According to PBEsol on HSE06 geometries, N on O's site next to a vacancy of O in rutile GeO2 [P42/mnm] (charge 0, spin 1/2, about C2v symmetry, nucleus: Ge with 6 O at 1.87 to 1.92 Å, 5.33 Å from the atom with the most spin, mean of 4 alike) (remark: this charge is never the stable one; the isotropic part lacks core polarization) has an isotropic ⁷³Ge hyperfine constant of -16.4 MHz and a ⁷³Ge dipolar hyperfine constant T (A∥ = a_iso + 2T) of -0.08 MHz. According to ωB97M-V/SMD//B3LYP-D4, the intermediate in the aqueous cleavage of the Ge-Si bond of GeH2-Si on an edge of a ten-atom cage cut from silicon and capped with H, as on a (100) face, with Si elsewhere (a cluster model of SiGe) by F⁻ (3 further explicit waters, etchant at 1 mol/L, direct path with no adduct; at this point: with the bond broken and a new group on the center) has a q_IAO(central Ge) of 0.70 e and a partial charge on the leaving silicon from intrinsic atomic orbital analysis of -0.40 e. According to r2SCAN+rVV10//rev-vdW-DF2, Pt(CH3)2(CO)2(ads) → Pt(CH3)(CO)2(ads) + CH3(ads) on Pt(111) (remark: the same calculation in rev-vdW-DF2 missed its lab check) has an intrinsic activation energy of the surface step, from the adsorbed reactant of 0.62 eV and a TS energy vs. gas-phase reactant of -2.61 eV. According to HSE06 ΔSCF on r2SCAN geometries, Ge on Zn's site in zinc-blende ZnSe [F-43m] (charge +2, atom: Se with 1 Ge at 2.41 Å and 3 Zn at 2.57 Å, 2.4 Å from the defect) (remark: such values missed their lab check, which had only other elements) has an E_B(Se 3d) − E_B(Se 3d, perfect crystal) of 1.40 eV. At the r2SCAN+rVV10 level, the reaction (O)2InMe* + H2O → (O)2In(OH)* + CH4 (co-reactant's ligand exchange; following O-H* + InMe3 → O-InMe2* + CH4 and then O-H* + O-InMe2* → (O)2InMe* + CH4; the grafted In is bonded to three O of the surface) on bixbyite In2O3(111) with a bridging hydroxyl coverage of 3.4 OH/nm² (1.78 nm² surface cell) (remark: not checked against measurements) shows a precursor-state adsorption energy before reaction (negative = bound) of -0.99 eV, a reaction energy from separated reactants to separated products of -0.26 eV, an E(adsorbed products) − E(separated reactants), before desorption of -0.46 eV and an energy required to desorb the gaseous product of 0.20 eV. At the LC-ωPBE-D3(BJ)/SMD//B3LYP-D4 level, the aqueous oxidation of the Si-Si bond of SiH2F-SiH3 (a cluster model of silicon) by H2O2 with F⁻ (3 further explicit waters, etchant at 1 mol/L, its parts already together, multistep oxidation) (remark: this method missed its lab check) shows a Gibbs free energy of activation ΔG‡ at 25 °C for the greatest climb from the reactants or any previously reached minimum (whether or not on the path) of 75.2 kJ mol⁻¹ and a base-10 logarithm of the per-bond Eyring rate in s⁻¹ at 25 °C and a pre-associated etchant concentration of 1 mol L⁻¹ of -0.4. According to r2SCAN+rVV10//rev-vdW-DF2, the elementary step N2O* → NO* + N* on Mo(110) precovered with 2.3 cyclopentadienyl groups per nm² (surface cell area 1.75 nm²) (remark: not checked against measurements; an adsorbed state may be short-lived; it may split as it lands) has a ΔE_r (each adsorbed species calculated separately) of -2.18 eV. At the optB88-vdW on rev-vdW-DF2 geometries level, an ordered monolayer of the carboxylic acid C8H8O2 (R-COOH → RCOO* + H*, R = benzyl, H* on a surface anion) on clean monoclinic HfO2(-111) (2.29 × 10¹⁴ molecules/cm², 1 per cell) (remark: not checked against measurements) shows a SAM formation energy per molecule vs the unfunctionalized surface and gas-phase precursor (negative if exothermic) of -3.39 eV. At the harmonic transition-state theory on optB88-vdW//rev-vdW-DF2 level, the loss of one I atom from adsorbed CH3CH2I to the Ru(0001) surface, leaving C2H5* and I*, at an oxygen precoverage of 9.8 atoms per nm² (surface cell area 1.02 nm²) (remark: the same calculation in rev-vdW-DF2 missed its lab check on clean surfaces' barriers; a structure isn't fully relaxed) shows a decadic logarithm of the forward rate coefficient in s⁻¹ at 200 °C of 6.7, a decadic logarithm of the forward rate coefficient in s⁻¹ at 300 °C of 7.9 and a decadic logarithm of the forward rate coefficient in s⁻¹ at 400 °C of 8.8. At the r2SCAN ΔSCF on r2SCAN+rVV10 geometries level, a surface Al atom (bonded to F and 2 O, and to C of the adsorbate; 1.1 Å below the adsorbate-free surface's top heavy atom) beside reacted CF2 (split into CF (on Al and O) and F (on Al)) on a-Al2O3 (7.2 F/nm²) (coverage = 0.90/nm2) (remark: its lab check passed, but had no case like this; one small patch, and a learned potential made the glass; the surface is metastable, as it has a lower form; other products may be lower) shows an Al 2p3/2 CLS relative to the substrate component of -0.61 eV, an initial-state Al 2p3/2 chemical shift referenced to the substrate signal of -1.02 eV and an Al 2p3/2 core-level shift from the substrate line (final-state part only) of 0.41 eV. According to harmonic transition-state theory on optB88-vdW//rev-vdW-DF2, the reaction IrCl(CO)3* → IrCl(CO)2* + CO* on Ir(111) precovered with 6.8 Cl per nm² (1.03 nm² cell) (remark: the same calculation in rev-vdW-DF2 missed its lab check on clean surfaces' barriers; the layer rearranges into a higher form than its reference, and a lower one may exist; may be too fast, as any rise to the separated fragments isn't counted) has a decadic logarithm of the forward rate coefficient in s⁻¹ at 200 °C of 8.1, a decadic logarithm of the forward rate coefficient in s⁻¹ at 300 °C of 8.8, a decadic logarithm of the forward rate coefficient in s⁻¹ at 400 °C of 9.4 and a log10 of the reactive sticking probability at 300 °C, assuming no blocking by the layer of 0.0. At the r2SCAN on HSE06 geometries level, a nitrogen-site vacancy complexed with a manganese dopant on a gallium site in Ga1 N1 (charge 0, spin 5/2, about Cs symmetry, nucleus: Mn with 3 N at 2.06 Å, part of the defect and with the most spin) shows a net spin within the atom's Voronoi cell of 4.465 electrons.